Simulation summary

Compound & Case & Theory & Shortest nonbonded distance from F of the adsorbed species to Mo of the substrate surface [Å] & Largest Δd(C-F) on adsorption [Å] \\
\hline
CF4/Mo(110), clean surface & undissociated, 0.89 molecules/nm² & r²SCAN+rVV10 & 3.35 & -0.003 \\